clean (100)-oriented TiN surface, reaction [C6H5S]* + Mo(CO)6 → [C6H5S]Mo(CO)5* + CO at a full inhibitor layer of benzenethiol (bound by PhSH → C6H5S* + ½ H2; 2.8 per nm²), surface cell area 1.78 nm², p = 10 Pa; transition-state theory on optB88-vdW//r2SCAN+rVV10 (remark: not checked against measurements; an unconfirmed saddle; its electronic state is in doubt; the separated products may be too high; with estimated vibrations); log10 of the net rate per site in s⁻¹, ignoring competing reactions (150 °C): -7.9; log10 of the net rate per site in s⁻¹, ignoring competing reactions (250 °C): -6.8; log10 of the net rate per site in s⁻¹, ignoring competing reactions (350 °C): -6.0
hydroxylated wurtzite ZnO(0001), with 5.6 bridging OH per nm², reaction O-H* + HfCl4 → O-HfCl3* + HCl at a full inhibitor layer of (dimethylamino)trimethylsilane (bound by SiMe3(NMe2) + H* → SiC3H9* + C2H7N; 2.8 per nm²), less one molecule per cell,, 1.44 nm² cell; ωB97M-V//r2SCAN+rVV10 (remark: not checked against measurements; the polar slab has an unscreened field); reaction energy (from the separated reactants to the separated products): -2.22 eV
model of the native oxide film on cobalt, wurtzite CoO(0001) with bridging OH at a surface density of 5.7 nm⁻², reaction O-H* + HfCl4 → O-HfCl3* + HCl at a full inhibitor layer of butylphosphonic acid (bound by BuPO3H2 → PC4H10O3* + H*; 2.8 per nm²), less one molecule per cell,, cell footprint 1.40 nm²; r2SCAN+rVV10 (remark: not checked against measurements; from a constrained structure, not a true saddle); transition-state energy (relative to the separated reactants): -1.34 eV; activation barrier (from the adsorbed state): 1.74 eV; shift of the transition-state energy by the inhibitor (inhibited less uninhibited surface, each at its best site): 1.18 eV
pristine cubic TaN(100), distorted, tetrakis(dimethylamido)hafnium adsorbed, cell footprint 1.54 nm²; transition-state theory on r2SCAN+rVV10 (remark: not checked against measurements; a structure isn't fully relaxed; includes a rearrangement of the surface; the ideal slab's distortion is peculiar to this cell); Arrhenius activation energy of molecular desorption (250 °C): 4.23 eV; log10 of the prefactor of molecular desorption in s⁻¹ (250 °C): 23.8; log10 of the rate constant of molecular desorption in s⁻¹ (150 °C): -26.6; log10 of the rate constant of molecular desorption in s⁻¹ (250 °C): -16.9; log10 of the rate constant of molecular desorption in s⁻¹ (350 °C): -10.4; log10 of the rate constant of molecular desorption in s⁻¹ (450 °C): -5.7
hydroxylated m-ZrO2(-111) slab carrying 4.5 bridging OH per nm², reaction [C5H7O2]* + Zr(NMe2)4 → NMe2* + [C5H7O2]Zr(NMe2)3* (Zr(NMe2)4 = tetrakis(dimethylamido)zirconium) at a full inhibitor layer of acetylacetone (enol) (bound by Hacac + OH* → C5H7O2* + H2O; 3.0 per nm²), cell footprint 1.33 nm²; rev-vdW-DF2//r2SCAN+rVV10 (remark: not checked against measurements; a higher saddle may lie on the way; an unconfirmed saddle); transition-state energy (relative to the separated reactants): 2.10 eV; activation barrier (from the adsorbed state): 2.66 eV
amorphous MoO3 with 4.1 OH per nm² (a model of molybdenum's native oxide), carrying the product of O-H* + Ru(C6H6)(chd) → O-Ru(C6H6)(chd·H)*, H2 adsorbed, 1.46 nm² cell, gas at 10 Pa; transition-state theory on HSE06-D3(BJ)//r2SCAN+rVV10 (remark: not checked against measurements; one patch of a glass that a learned potential made; the precursor's own reaction is doubtful); log10 of the equilibrium fractional coverage by the intact molecule, ignoring reactions (250 °C): -7.7
disordered RuO2 on Ru(0001) with an OH density of 3.8 nm⁻² (ruthenium native-oxide model), reaction C3H9OSi* + H2O → C3H10OSi + OH* at a full inhibitor layer of (dimethylamino)trimethylsilane (bound by SiMe3(NMe2) + H* → SiC3H9* + C2H7N; 2.5 per nm²), surface cell area 1.57 nm², p = 10 Pa; transition-state theory on rev-vdW-DF2//r2SCAN+rVV10 (remark: r2SCAN+rVV10 missed its lab check on layers' densities and losses; a higher saddle may lie on the way; a structure isn't fully relaxed; its electronic state is in doubt; one patch of a glass that a learned potential made; the loss may only thin the layer); log10 of the net rate per site in s⁻¹, ignoring competing reactions (150 °C): -4.3; log10 of the net rate per site in s⁻¹, ignoring competing reactions (250 °C): -3.4; log10 of the net rate per site in s⁻¹, ignoring competing reactions (350 °C): -2.8; log10 of the net rate per site in s⁻¹, ignoring competing reactions (450 °C): -2.4
Mo (110), bare, reaction MoO2Cl2 → MoO2Cl2* (between the inhibitors) at a full inhibitor layer of hexanethiol (bound by HexSH → C6H13S* + ½ H2; 5.9 per nm²), surface cell area 1.54 nm², p = 10 Pa; transition-state theory on rev-vdW-DF2//r2SCAN+rVV10 (remark: not checked against measurements; from a constrained structure, not a true saddle; the inhibitors move aside, over an unknown barrier; the top may be a constrained point on the way into the layer; with estimated vibrations); Arrhenius activation energy of the reaction from the adsorbed state (400 °C): 2.23 eV; log10 of the rate constant of the reaction from the adsorbed state in s⁻¹ (400 °C): -4.5; log10 of the reaction probability per collision (400 °C): -17.8
aminated (001) surface of monoclinic HfO2 with bridging NH2 and OH densities of 3.8 and 3.8 nm⁻², respectively, reaction Ru(EtCp)2 → Ru(EtCp)* + EtCp* (Ru(EtCp)2 = bis(ethylcyclopentadienyl)ruthenium), cell footprint 1.06 nm²; HSE06-D3(BJ)//r2SCAN+rVV10 (remark: not checked against measurements; the slab has a lower form); reaction energy (from the separated reactants to the adsorbed products, with the surface annealed): 1.74 eV
Cu (100), bare, reaction [C4H9S]* + MoCl5 → Cl* + [C4H9S]MoCl4 at a full inhibitor layer of butanethiol (bound by BuSH → C4H9S* + ½ H2; 5.9 per nm²), less one molecule per cell,, surface cell area 1.01 nm², p = 10 Pa; transition-state theory on optB88-vdW//r2SCAN+rVV10 (remark: not checked against measurements; from a constrained structure, not a true saddle; the adsorbed precursor is ionized, so this holds only at about one per cell; the reference layer relaxed to a lower form; the top may be a constrained point on the way into the layer; with estimated vibrations); log10 of the net rate per site in s⁻¹, ignoring competing reactions (250 °C): 3.7; log10 of the net rate per site in s⁻¹, ignoring competing reactions (400 °C): 4.1; log10 of the net rate per site in s⁻¹, ignoring competing reactions (550 °C): 4.0
amorphous SiO2 with 4.1 OH/nm², reaction O-[C4H12NSi]* + Mo(NMe2)4 → O-Mo(NMe2)3* + [C4H12NSi]NMe2 (Mo(NMe2)4 = tetrakis(dimethylamido)molybdenum) at a full inhibitor layer of bis(dimethylamino)dimethylsilane (bound by SiMe2(NMe2)2 + H* → SiC4H12N* + C2H7N; 2.1 per nm²), surface cell area 1.45 nm², p = 10 Pa; transition-state theory on HSE06-D3(BJ)//r2SCAN+rVV10 (remark: not checked against measurements; from a constrained structure, not a true saddle; its electronic state is in doubt; one patch of a glass that a learned potential made; the slab has a lower form; with estimated vibrations); log10 of the net rate per site in s⁻¹, ignoring competing reactions (150 °C): -35.7; log10 of the net rate per site in s⁻¹, ignoring competing reactions (250 °C): -29.8; log10 of the net rate per site in s⁻¹, ignoring competing reactions (350 °C): -25.8
Pt (111), bare, H2O adsorbed on a full inhibitor layer of bis(dimethylamino)dimethylsilane (bound by SiMe2(NMe2)2 → SiC6H17N2* + ½ H2; 1.2 per nm²), cell footprint 1.67 nm²; r2SCAN+rVV10; change in the cell's dipole moment on adsorption (positive if its positive end points outward): -0.19 e Å; change in work function on adsorption: 0.20 eV; zero-point correction to the adsorption energy: 0.04 eV; harmonic entropy of adsorption (250 °C, 1 bar): -107 J/(mol K)
Si(110), with one H on each top Si atom, reaction Si-H* + Hf(MeCp)2Me(OMe) → Si-Me* + HfH(MeCp)2(OMe) (Hf(MeCp)2Me(OMe) = methoxo(methyl)bis(methylcyclopentadienyl)hafnium), 1.25 nm² cell, gas at 10 Pa; transition-state theory on HSE06-D3(BJ)//r2SCAN+rVV10 (remark: r2SCAN+rVV10 missed its lab check on sticking probabilities; with estimated vibrations); log10 of the net rate per site in s⁻¹, ignoring competing reactions (150 °C): -18.3; log10 of the net rate per site in s⁻¹, ignoring competing reactions (250 °C): -15.2; log10 of the net rate per site in s⁻¹, ignoring competing reactions (350 °C): -13.2; log10 of the net rate per site in s⁻¹, ignoring competing reactions (450 °C): -11.7
Ru (0001), bare, tricarbonyl(trimethylenemethane)ruthenium adsorbed on a full inhibitor layer of 1,3-diisopropylimidazol-2-ylidene (bound by IiPr → C9H15N2* + ½ H2; 1.9 per nm²), cell footprint 1.57 nm²; transition-state theory on optB88-vdW//r2SCAN+rVV10 (remark: not checked against measurements; with estimated vibrations); log10 of the rate constant of molecular desorption in s⁻¹ (150 °C): 11.9; log10 of the rate constant of molecular desorption in s⁻¹ (250 °C): 13.0
2×1 reconstruction of the Si0.5Ge0.5 (100) surface terminated with one hydrogen per dimerized atom, reaction Ge-H* + Hf(NEtMe)4 → Ge-Hf(NEtMe)3* + HNEtMe (Hf(NEtMe)4 = tetrakis(ethylmethylamido)hafnium), surface cell area 1.22 nm², p = 10 Pa; transition-state theory on r2SCAN+rVV10 (remark: this method missed its lab check on sticking probabilities; crowded by its periodic images; one random arrangement of the alloy); log10 of the net rate per site in s⁻¹, ignoring competing reactions (150 °C): 2.7; log10 of the net rate per site in s⁻¹, ignoring competing reactions (250 °C): 1.7; log10 of the net rate per site in s⁻¹, ignoring competing reactions (350 °C): 1.0; log10 of the net rate per site in s⁻¹, ignoring competing reactions (450 °C): 0.6
bare W(110), reaction WF6 → WF5* + F*, 1.13 nm² cell, gas at 10 Pa; transition-state theory on r2SCAN+rVV10 (remark: this method missed its lab check on sticking probabilities; a lower, reacted state exists); log10 of the net rate per site in s⁻¹, ignoring competing reactions (150 °C): 4.2; log10 of the net rate per site in s⁻¹, ignoring competing reactions (250 °C): 4.1; log10 of the net rate per site in s⁻¹, ignoring competing reactions (350 °C): 4.1; log10 of the net rate per site in s⁻¹, ignoring competing reactions (450 °C): 4.1
amorphous Al2O3 with 7.2 OH/nm², reaction [C8H17O3P]H* + MoO2Cl2 → [C8H17O3P]MoO2Cl* + HCl at a full inhibitor layer of octylphosphonic acid (bound by OctPO3H2 → OctPO3H2*; 4.5 per nm²), less one molecule per cell,, surface cell area 1.11 nm², p = 10 Pa; transition-state theory on HSE06-D3(BJ)//r2SCAN+rVV10 (remark: not checked against measurements; a chelated product may be lower; from a constrained structure, not a true saddle; one patch of a glass that a learned potential made; the products lie above the transition state; the reference layer relaxed to a lower form; the slab has a lower form; with estimated vibrations); log10 of the net rate per site in s⁻¹, ignoring competing reactions (250 °C): 0.9; log10 of the net rate per site in s⁻¹, ignoring competing reactions (400 °C): 1.0; log10 of the net rate per site in s⁻¹, ignoring competing reactions (550 °C): 1.0
amorphous Si2N2O surface model with NH2, OH and NH groups at respective areal densities of 1.7, 3.4 and 3.4 nm⁻², reaction N-H* + Mo(PhEt)2 → N-Mo(PhEt)(PhEt·H)* (Mo(PhEt)2 = bis(ethylbenzene)molybdenum), surface cell area 1.18 nm², p = 10 Pa; transition-state theory on optB88-vdW//r2SCAN+rVV10 (remark: r2SCAN+rVV10 missed its lab check on sticking probabilities; a lower path may exist; crowded by its periodic images; its edge-sharing tetrahedra may be unusually reactive; one patch of a glass that a learned potential made; the slab has a lower form; with estimated vibrations); log10 of the rate constant of the reaction from the adsorbed state in s⁻¹ (250 °C): -7.5
amorphous WO3 with 4.1 OH per nm² (a model of tungsten's native oxide), carrying the product of MoF6 → MoF5* + F*, reaction MoF5* + H2 → MoHF4* + HF, cell footprint 1.46 nm²; r2SCAN+rVV10 (remark: not checked against measurements; one patch of a glass that a learned potential made; the precursor's own reaction is doubtful); reaction energy (from the separated reactants to the separated products): 1.06 eV; reaction energy (from the separated reactants to the separated products, with the surface annealed): 0.92 eV
amorphous TiO2 with 4.1 OH/nm², reaction O-H* + TiCl4 → O-TiCl3* + HCl at a full inhibitor layer of acetylacetone (enol) (bound by Hacac + OH* → C5H7O2* + H2O; 2.0 per nm²), less one molecule per cell,, surface cell area 1.46 nm², p = 10 Pa; transition-state theory on rev-vdW-DF2//r2SCAN+rVV10 (remark: not checked against measurements; one patch of a glass that a learned potential made; with estimated vibrations); log10 of the net rate per site in s⁻¹, ignoring competing reactions (150 °C): 2.7; log10 of the net rate per site in s⁻¹, ignoring competing reactions (250 °C): 2.2; log10 of the net rate per site in s⁻¹, ignoring competing reactions (350 °C): 1.8
Co (0001), bare, tetrakis(dimethylamido)hafnium adsorbed on a full inhibitor layer of butanal (bound by butanal → C4H7O* + ½ H2; 6.1 per nm²), less one molecule per cell,, cell footprint 1.47 nm²; rev-vdW-DF2//r2SCAN+rVV10 (remark: not checked against measurements; the reference layer relaxed to a lower form); molecular adsorption energy (negative if bound): -0.56 eV
hydroxylated rutile SnO2(110), with 4.7 terminal OH and 4.7 bridging OH per nm², MoCl5 adsorbed on a full inhibitor layer of (dimethylamino)trimethylsilane (bound by SiMe3(NMe2) + H* → SiC3H9* + C2H7N; 2.3 per nm²), less one molecule per cell,, 1.29 nm² cell, gas at 10 Pa; transition-state theory on rev-vdW-DF2//r2SCAN+rVV10 (remark: not checked against measurements; sensitive to the slab's thickness; with estimated vibrations); log10 of the equilibrium fractional coverage by the intact molecule, ignoring reactions (400 °C): -5.1
bare Cu(110) surface versus a methylated amorphous SiO2 surface used to model SiOCH, with 2.8 Si-CH3 and 1.4 OH per nm², initial uptake of bis(ethylcyclopentadienyl)ruthenium with no inhibitor, precursor partial pressure 10 Pa; transition-state theory on optB88-vdW//r2SCAN+rVV10 (no better than guessing on published processes) (remark: r2SCAN+rVV10 missed its lab check on sticking probabilities; first steps on ideal surfaces, not a film's selectivity; one patch of a glass that a learned potential made; the slab may have a lower form; this approach missed its lab check on selectivity; uptake on Cu(110) may be too high; uptake on SiOCH may be too high); log10 of the uptake rate on Cu(110) over that on SiOCH (250 °C): 11.8; log10 of the uptake rate on Cu(110) over that on SiOCH (350 °C): 9.2